Simulation summary

LDA predicts that Al$_{6}$Ni$_{6}$Pt$_{2}$RuCo (Imm2) (remark: doubtful: it includes the strain energy of another functional's geometry) has a ΔE$_{mix}$ vs. Amm2 CoPtNi$_{3}$Al$_{3}$ and Amm2 RuPtNi$_{3}$Al$_{3}$ of 1.259 meV atom⁻¹.